Computed values

Formula & Space group & Case & Method & Remark & Result \\
\hline
BI₂⁺ + H + 2e⁻ channel in electron ionization of gaseous BHI₂ & - & - & PBE0-D3(BJ)//ωB97X-D3(BJ) & not checked against measurements & thermodynamic threshold (T = 0 K) 11.02 eV \\
amorphous oxide with a metal composition of In:Ga:Zn = 2:1:1 & - & O atom (bonded to 1 In, 1 Ga and 1 Zn; 3.86 Å from the defect) at an O vacancy (charge 0; the missing O was bonded to 4 In; nearest metals In at 1.9 Å, In at 2.2 Å, In at 2.6 Å, In at 2.7 Å and Zn at 3.2 Å) & HSE06 on r2SCAN geometries & such values missed their lab check; a learned potential made the glass & ¹⁷O C_Q 4.13 MHz \\
free-standing (110) slab of tetragonal (P42/nmc) Hf₀.₅Zr₀.₅O₂ with 6 cation layers & - & 3.6 x 3.6 x 5.2 Å reference cell for hkl, interleaved Hf and Zr planes, top and bottom surfaces each with 2 H₂O adsorbed per 26 Å² cell & PBEsol on r2SCAN+rVV10 geometries & the same calculation in r2SCAN+rVV10 missed its lab check; it may have no barrier to the lower form; only metastable & surface energy (mean of both faces, relative to the crystal and free H2O at 0 K) -0.31 J m⁻²; integral adsorption energy per H₂O, starting from the uncovered film (negative for exothermic uptake) -1.780 eV \\
amorphous GaZnO_x (Ga/Zn = 5/1) & - & Ga atom (neighbours O at 1.82, 1.83, 1.88 and 2.03 Å; nearest metal Ga at 2.73 Å; 1.92 Å from the defect) at an O vacancy (charge +2; the missing O was bonded to 3 Ga and 1 Zn; nearest metals Ga at 1.9 Å, Zn at 2.4 Å, Ga at 2.4 Å, Ga at 2.5 Å and Ga at 3.2 Å) & LAK ΔSCF on r2SCAN geometries & not checked against measurements; a learned potential made the glass; without the cell's charged background, about 0.2 eV higher per unit of positive charge & Ga 2p chemical shift in binding energy, referenced to the average of all Ga sites in the defect-free film 1.01 eV \\
monoclinic Al₇GaN₈ & Cm, No. 8 & tantalum-for-aluminum substitution, alloy with ordered site occupancy, 4b crystallographic site with 4 adjacent nitrogen atoms, 1.89 Å away on average & r2SCAN meta-GGA & - & Bader charge of the Ta atom in charge state +2 2.56 e; Bader charge of the Ta atom in charge state +1 2.20 e; Bader charge of the Ta atom in charge state 0 1.81 e \\
cubic gallium antimonide & F4̄3m, No. 216 & He interstitial at the (111) ISF, q = 0 & PBEsol on r2SCAN geometries & not checked against measurements & E_seg at the most favorable fault site, negative for attraction to the fault -0.121 eV \\
fluorinated rutile SnO₂(110) surface with F coverage of 9.3 nm⁻² & - & reaction Sn* + 4 F* + 4 HCl(g) → Sn vacancy + SnCl4(g) + 4 HF(g) at a top Sn atom (originally bonded to 5 O and 1 F), A = 1.29 nm² per surface cell & r2SCAN+rVV10 & this method missed its lab check on which materials etch; sensitive to the slab's thickness; the last uptake includes an O atom's return to its site & overall reaction energy per removed atom 4.50 eV \\
bare Mo(110) slab & - & Ta atom (in Cl4Ta; bonded to 4 Cl, and to 4 Mo of the surface) of the adsorbed product of the step TaCl5 → TaCl4* + Cl*, 0.89 nm⁻² coverage & r2SCAN ΔSCF on r2SCAN+rVV10 geometries & its lab check passed, but had no case like this; its calibration, in a metal, may not carry over; the product may have lower forms; less sure for a transition metal in a compound & tantalum 4f7/2 electron binding energy below the Fermi level after calibration against a single experimental peak 23.26 eV \\
dissociative attachment process e + CF₃OCHF₂ → F + CHF₂OCF₂⁻ in the gas phase & - & parent molecule: difluoromethyl trifluoromethyl ether & PBE0-D3(BJ)//ωB97X-D3(BJ) & not checked against measurements & thermodynamic threshold (T = 0 K) 3.42 eV \\
MgCp2 adsorbed on bare θ-TaN(0001), ending in Ta & - & coverage 1.12 per nm², intact & rev-vdW-DF2 & partly dissociated, with a bond stretched by over 18%; the surface is metastable, as it has a lower form; at best metastable, as a reacted form is lower in r2SCAN+rVV10 & shortest bond from adsorbate Mg to surface Ta 2.87 Å \\
aqueous acid attack by H₃O⁺ on cluster-modeled SiO₂ (Si(OSiH₃)F₂-OSiH₃) with hydrolytic Si-O bond rupture & - & 3 extra explicit H2O, [etchant] = 1 M, associative pathway & DLPNO-CCSD(T)/CBS//B3LYP-D4 plus ωB97M-V/SMD solvation & this method missed its lab check; probably too high, as the hydronium must stay beside the bond & G_rel of the reactant complex (RC) at 25 °C, with the infinitely separated reactants set to zero 44.7 kJ mol⁻¹; free energy of the Si–O bond-forming transition state TS1 relative to the isolated reactants at 25 °C 82.2 kJ mol⁻¹; Gibbs free energy of the first intermediate (adduct) relative to the separated reactants at 25 °C 77.8 kJ mol⁻¹; Gibbs energy ΔG of transition state 2 (transfer of hydrogen) relative to the infinitely separated reactants at 25 °C 89.4 kJ mol⁻¹; relative free energy at 25 °C of the adduct formed as the second intermediate, with the sum of the isolated reactants set to zero 86.7 kJ mol⁻¹; Gibbs energy ΔG at 25 °C of the third intermediate (an adduct) referenced to infinitely separated reactants 86.6 kJ mol⁻¹ \\
the aqueous cleavage of the Si-H bond of Si(SiH3)3-H (a cluster model of silicon) by acid hydrolysis with H3O⁺ & - & 3 further explicit waters, etchant at 1 mol/L, direct path with no adduct & LC-ωPBE-D3(BJ)/SMD//B3LYP-D4 & this method missed its lab check; probably too high, as the hydronium must stay beside the bond & activation free energy at 25 °C (largest rise from the reactants or any earlier minimum) 136.7 kJ mol⁻¹; log₁₀(k_TST/s⁻¹) per bond (25 °C, [etchant] = 1 M) -11.2 \\
non-crystalline InGaZnO₄ with 6.9 surface OH per nm² & - & reaction O-ZrCl3* + H2O → O-ZrCl2(OH)* + HCl (co-reactant's ligand exchange; following O-H* + ZrCl4 → O-ZrCl3* + HCl; the grafted Zr is bonded to one O and one OH of the surface), lateral cell area of 1.16 nm² & r2SCAN+rVV10 & not checked against measurements; one patch of a glass that a learned potential made; the reference surface relaxed to a lower form & E_ads before reaction (negative = bound) -0.93 eV; energy of the separated products relative to the separated reactants, at the best site found 0.41 eV \\
CH₂NH* → CH₂N* + H* on Pt(111) & - & - & harmonic transition-state theory on rev-vdW-DF2 & this method missed its lab check on barriers & log10(k_f/s⁻¹) at 200 °C 1.6; log10(k_f/s⁻¹) at 300 °C 3.7; log10(k_f/s⁻¹) at 400 °C 5.2; common logarithm of the rate constant of the back reaction in s⁻¹ per site, at 300 °C and unit coverages 3.1; log10 of the fraction of gas-phase collisions with the surface that lead to reaction at 300 °C -1.4 \\
Ir(111) with one fcc-bound O atom per four top-layer Ir atoms (2×2 periodicity) & - & Co atom (in C6H5CoO; bonded to 6 C, and to 2 Ir of the surface) of reacted CoCp(CO)2 (split into C6H5CoO (on Ir) and CO (on Ir)), 0.98 nm⁻² coverage & r2SCAN ΔSCF on r2SCAN+rVV10 geometries & its lab check passed, but had no case like this; its calibration, in a metal, may not carry over; other products may be lower; less sure for a transition metal in a compound & cobalt 2p3/2 electron binding energy below the Fermi level after calibration against a single experimental peak 778.89 eV \\
3.12 cat.% Al + 3.12 cat.% Gd co-doped tetragonal ZrO₂ (P42/nmc) with compensating O vacancies on 1.56% of O sites & - & zero external stress, random alloy modelled by one Zr₃₀AlGdO₆₃ SQS & HSE06 hybrid DFT & not checked against measurements; 4f levels left out & calculated electronic band gap (counting any defect levels) 5.58 eV \\
nickel disilicide & - & {100}-microfaceted close-packed step (A step) on the (111) surface, C1 (fluorite) structure, non-reconstructed stepped (113) surface, whole Si-Ni-Si sandwich outermost, one-layer steps between 5.5 Å terraces, energetically second most favourable edge in PBEsol halfway between the chemical potential limits, edge coordination down to 5 at Si, surplus of 1 Si per step period over crystal and terraces & RPBE on rescaled PBEsol geometries & the same calculation in r2SCAN+rVV10 missed its lab check & E_step per period (μ halfway between the pure-element limits) 971 meV; step line energy at the midpoint of the chemical potential range bounded by the pure elements 250.7 meV/Å; step formation energy per period in the Ni-rich limit (μ_Ni of pure Ni) 1205 meV; step formation energy per period in the Si-rich limit (μ_Si of pure Si) 736 meV \\
tetragonal Ag₂CaGe₂ & I4/mmm, No. 139 & - & DFT (PBEsol) & not checked against measurements & Sharvin conductance per unit area through the (001) plane 0.582 ×10¹⁵ S/m²; Sharvin conductance per unit area through the (100) plane 0.439 ×10¹⁵ S/m²; Sharvin conductance per unit area through the (110) plane 0.456 ×10¹⁵ S/m²; Sharvin conductance per unit area through the (101) plane 0.467 ×10¹⁵ S/m²; Sharvin conductance per unit area through the (111) plane 0.461 ×10¹⁵ S/m²; ⟨G/A⟩ in the ballistic limit, averaged over all plane normals 0.497 ×10¹⁵ S/m² \\
CH₃CH₂I* → CH₂CH₂I* + H* on Cu(111) & - & - & rev-vdW-DF2 & this method missed its lab check; a reactant or product has no intact minimum & E_a from the adsorbed reactant 1.76 eV; TS energy vs. gas-phase reactant 1.08 eV \\
gas-phase dissociative electron attachment e⁻ + SiMe3(NEt2) → SiMe3⁻ + NEt2 & - & - & PBE0-D3(BJ)//ωB97X-D3(BJ) & not checked against measurements & thermodynamic threshold (T = 0 K) 3.08 eV \\
wurtzite gallium nitride & P6₃mc, No. 186 & interstitial tungsten atom, ground-state structure at each charge state q & HSE06 hybrid DFT & not checked against measurements & transition level ε(4+/3+) measured from the VBM 1.03 eV; rate of change with pressure of E_T − E_V for the (+4/+3) level -9 meV/GPa; pressure coefficient of the (+4/+3) transition level relative to the conduction band, as depth below the CBM 47 meV/GPa \\
clean Si(001)-2×1, strained by +1.5% in its plane & - & reaction GeH4(g) → GeH3* + H* (dissociative adsorption) at the two atoms of one dimer (bare Si and bare Si), 2.44 nm² cell & r2SCAN+rVV10 & - & R(Ge-Si) in the transition-state geometry, new bond 2.99 Å; R(H-Si) in the transition-state geometry, new bond 1.60 Å; TS bond length of the Ge–H bond that is cleaved 1.81 Å; lower bound on the imaginary frequency of the transition state 210 cm^-1 \\
the reaction cyclo[CH2CH2CH2CHCHCH]* → chd* + H* on Si-terminated Mo5Si3(110) & - & chd: 1,3-cyclohexadiene & optB88-vdW//rev-vdW-DF2 & not checked against measurements & reaction energy at infinite separation of the adsorbed species -0.30 eV \\
tetragonal lead titanate & - & carbon-for-titanium substitution & r2SCAN with HSE06 band edges & a charge may not be stable; the host's gap is unsure; the carriers probably lie mostly on the host's atoms & transition level ε(2+/0) measured from the VBM 0.11 eV; transition level ε(2+/0) measured down from the CBM 2.95 eV \\